First-principles data

According to PBEsol at r2SCAN's lattice, the S_C–B_C center in 4H-carborundum (4H polytype, charge +1, Cs symmetry, atom: the defect's B, with 4 Si as neighbours) has a single-atom (Einstein) wavenumber (stiffest axis, with all other atoms held) of 846 cm-1. According to PBEsol ΔSCF on r2SCAN+rVV10 geometries, a surface Ga atom (bonded to 4 O, and to O of the adsorbate; 1.1 Å below the adsorbate-free surface's top heavy atom) beside the adsorbed product of the step O-MoF5* + H2O → O-MoF4(OH)* + HF (earlier: MoF6 binds at O-H and loses F as HF) on OH-terminated amorphous InGaZnO4 (6.9 OH nm⁻²) (coverage 0.86 per nm²) (remark: its lab check passed, but had no case like this; one small patch, and a learned potential made the glass; the surface is metastable, as it has a lower form; the product may have lower forms) has a core-level Ga 2p3/2 binding-energy shift (relative to the substrate's own line) of 0.51 eV. At the PBEsol on HSE06 geometries level, the S_O–Ca_Hf center in monoclinic hafnium(IV) oxide (charge -1, spin 1/2, on the O site with 3 Hf at a mean 2.08 Å, about C1 symmetry, nucleus: O with 3 Hf at 2.05 to 2.25 Å and 1 S at 2.35 Å, 2.35 Å from the atom with the most spin) (remark: this charge is never the stable one) shows an isotropic ¹⁷O hyperfine coupling a of -38.4 MHz, an axial ¹⁷O hyperfine coupling b (A∥ = a + 2b) of -40.7 MHz, a quadrupole coupling eQVzz/h of ¹⁷O of -2.67 MHz and a net spin on the atom (in its Voronoi cell) of 0.256 electrons. According to HSE06, the Sc_Al–S_N center in wurtzite aluminium nitride [P63mc] (charge 0, spin 1/2, about Cs symmetry, nucleus: Al with 4 N at 1.84 to 1.91 Å, 3.1 Å from the atom with the most spin, mean of 2 alike) (remark: the isotropic part lacks core polarization) has a principal ²⁷Al hyperfine value (smallest in size) of -2.20 MHz, a principal ²⁷Al hyperfine value (middle in size) of -2.30 MHz and a principal ²⁷Al hyperfine value (largest in size) of 4.01 MHz. According to r2SCAN, intergranular diffusion of phosphorus along the Σ3(111)[1-10] symmetrical tilt boundary of bcc molybdenum (remark: this method missed its lab check) has an energy of the substitutional P above the most stable state of P there of 0.02 eV and an energy of the P interstitial or interstitialcy above the most stable state of P there of 0.00 eV. According to r2SCAN+rVV10, one Br atom on free-standing graphene with a divacancy rebuilt as three pentagons and three heptagons (remark: r2SCAN+rVV10 missed the one such barrier measured; bonds of the sheet break open) has an energy relative to the free atom (at the transition state for passing through) of 7.37 eV, an energy relative to ½ Br2 (at the transition state for passing through) of 8.52 eV and an energy relative to an adatom on the pristine sheet (at the transition state for passing through) of 8.11 eV. According to HISS, the C_O defect in hexagonal lanthanum sesquioxide [P-3m1] (net spin 1 μB at charge +5 and 0 μB at charge +4, in a metastable form at charge +5) (remark: it has rearranged away from the named sites; one charge is never the lowest (negative U); an unsure charge correction; from an extrapolated curve; such barriers missed their lab check, and real ones can be far lower) has a classical capture barrier from the configuration-coordinate curves (electron capture at charge +5) of 1.31 eV. At the HSE06 ΔSCF level, a Si atom (bonded to 3 Si at 2.31 to 2.36 Å and 1 Sb at 2.62 Å; bonded to the added Sb; 2.0 Å into the Si from the interface) at a Si dangling bond (backed by two Si and one O) with Sb in place of the Si (charge 0; 0.1 Å into the Si from the interface) in a stack of (001)Si/HfO2 structure (remark: atoms' shifts narrowly missed their lab check; one small model of the interface; the frozen core made Si's shifts 12% too large in test molecules) shows a core-level Si 2p binding-energy shift (relative to the mean line inside the Si without the defect) of 0.00 eV. According to HSE06 on r2SCAN+rVV10 geometries, a slab model of the orthorhombic Pca21 Hf0.5Zr0.5O2 (010) surface (free-standing, 6 cation layers) (polar axis c, Hf and Zr in alternate planes, with 2 × (O added as a peroxide) on each face per 27 Å² cell) (remark: not checked against measurements; the k-mesh can miss a band edge) has an electron affinity (from the bulk band edge, face with the higher vacuum level) of 4.56 eV and an electron affinity (from the bulk band edge, face with the lower vacuum level) of 3.26 eV. According to optB88-vdW//rev-vdW-DF2, the elementary step RuH(PF3)2* → RuH(PF3)* + PF3* on RuAl(110) with mixed Al/Ru termination (remark: this method puts whole depositions too far uphill; a ligand is bound by another atom than usual) has a reaction energy (each species adsorbed separately) of -0.77 eV. According to RPBE, substitutional Ti on a Mo site at the tetragonal MoSi2(110)/bcc Ta(110) coincidence interface (one solute atom per 1.06 nm², matched at 3:7 surface cells, rotated by 24.7°, Ta strained by 1.4% and -3.1%) (remark: not checked against measurements; an idealized interface, with no sites tried inside the Ta) has a segregation energy from a substitutional site in bulk MoSi2 (negative if bound) (most stable site) of -0.27 eV. At the ωB97M-V//ωB97X-D3(BJ) level, gaseous Sn(dmae) (name: (2-dimethylaminoethoxo)tin) (remark: not checked against measurements) shows an adiabatic ionization energy of 5.40 eV. At the r2SCAN+rVV10 with HSE06 band edges level, Ni on Sb's site in rhombohedral Sb2Te3 [R-3m] (remark: a further charge may be stable; this method missed its lab check) shows a highest stable charge of 0.00 e. At the PBEsol level, cadmium(II) telluride (CdTe) [F-43m] (in biaxial tension in (111), equal strains in the plane, free along its normal) shows a mean in-plane true stress (at 12% biaxial strain) of 5.96 GPa and a mean in-plane true stress (at 14% biaxial strain) of 6.38 GPa. According to RPBE//rev-vdW-DF2, the reaction SiH3N(CH3)2* → N(CH3)2* + SiH3* on Co/Si-terminated CoSi(100) precovered with 3.4 N(CH3)2 per nm² (1.17 nm² cell) (remark: the barrier may be too high, as the path starts above the reactants' lowest state) has an energy of the transition state relative to the gas-phase reactant of 2.34 eV and an energy of the transition state less that on the clean surface, both relative to the gas of 2.10 eV. According to LAK on r2SCAN geometries, an O atom (bonded to 2 In and 2 Zn; 3.40 Å from the defect) at an O vacancy holding one H (charge +1; as H on metal; the missing O was bonded to 2 In and 2 Zn; nearest metals In at 1.8 Å, In at 2.1 Å, Zn at 2.4 Å, Zn at 2.7 Å and Zn at 2.9 Å) in amorphous In-Ga-Zn oxide (In:Ga:Zn = 5:1:6) (remark: such values missed their lab check; a learned potential made the glass; includes a lasting rearrangement of the glass) has a quadrupole coupling C_Q of ¹⁷O of 2.17 MHz. According to HISS, the As_O defect in m-zirconium(IV) oxide (on the O site with 3 Zr neighbours at a mean 2.09 Å, net spin 1 μB at charge 0 and 0 μB at charge -1) (remark: it has rearranged away from the named sites; one charge is never the lowest (negative U); such values missed their lab check) has a vertical emission energy if radiative (electron capture at charge 0) of 1.18 eV and a vertical photoionization energy (electron release from charge -1) of 3.09 eV. At the PBEsol on r2SCAN geometries level, magnesium impurity atoms dissolved in pentatitanium trisilicide (Ti5Si3) [P63/mcm] (rich limits set by the pure elements or spontaneous vacancies, ignoring other compounds) (remark: the same calculation in r2SCAN missed its lab check; this route is in doubt) shows an equilibrium activation energy of diffusion by Ti vacancies, from its most stable site (Ti-rich) of 5.65 eV and an equilibrium activation energy of diffusion by Ti vacancies, from its most stable site (Si-rich) of 4.31 eV. According to r2SCAN, an extra Cl atom in amorphous W4N (mean over cells, at the highest saddle of the easiest endless path) (remark: a learned potential made the glass) has a distance from Cl to the nearest host atom of 2.29 Å and a coordination number of Cl of 6. According to r2SCAN ΔSCF, an O atom (neighbours Ga at 1.78 Å (which has 3 O), Zn at 1.94 Å (4 O), Zn at 2.05 Å (4 O); 2.56 Å from the defect) at an O vacancy (charge +2; the missing O was bonded to 1 Ga and 2 Zn; nearest metals Zn at 2.1 Å, Zn at 2.1 Å, Ga at 2.5 Å, Zn at 2.9 Å and Zn at 3.3 Å) in gallium zinc oxide (amorphous, 1 Ga per 2 Zn) (remark: not checked against measurements; a learned potential made the glass; includes a lasting rearrangement of the glass; without the cell's charged background, about 0.2 eV higher per unit of positive charge) has a core-level O 1s binding-energy shift (relative to its element's mean in the defect-free film) of 0.67 eV. At the rev-vdW-DF2 on r2SCAN+rVV10 geometries level, the reaction Y-O + NH3 → Y-NH2 + H-O of one molecule with one Y-O bond in Y2Si2O7 (amorphous) (at one 2.26 Å bond picked for a low transition state and for a low product, with the attacked Y bonded to 8 O, and the leaving O to 1 Si and 2 Y at angles of 98° and 141° to the bond) (remark: the same calculation in r2SCAN+rVV10 missed its lab check on reaction energies; a learned potential made the glass; other bonds change too; the search is unsure in glasses with a metal; the attacked bond doesn't fully break) shows a reaction energy (from the free gas and the empty glass, negative if favourable) of -0.36 eV. According to rev-vdW-DF2//r2SCAN+rVV10, the reaction Hf* + 4 F* + HNMe2(g) → HfF3(NMe2)(g) + HF(g) at the added Hf atom (originally bonded to 6 F) on HfF4 (100) with one HfF4 unit added (1.52 nm² cell) (remark: r2SCAN+rVV10 missed its lab check on which materials etch) has an overall reaction energy per atom removed of 2.44 eV. According to HSE06, V_As near the Al0.25Ga0.75As/GaAs(001) interface, with the Al0.25Ga0.75As pseudomorphic (6.4 Å into the GaAs from interface 1, at a site bonded to 4 Ga) (remark: one site in one model; one charge is only metastable; this method missed its lab check) has a vertical level above valence band of GaAs (charge +2 to +1) of 0.40 eV, a relaxation energy after the vertical transition (charge +2 to +1) of 0.62 eV and a mass-weighted displacement ΔQ between the charge states (+2/+1) of 11.5 amu^½ Å. According to HSE06-D3(BJ) on r2SCAN+rVV10 geometries, a ZrS2-supported HfSSe layer (S-Hf-Se bottom to top) in AbC CbA registry (sites lettered from the bottom, anions in capitals, strained to a common lattice) (remark: not checked against measurements) has an electrostatic potential step (vacuum above minus below) of -19.8 mV.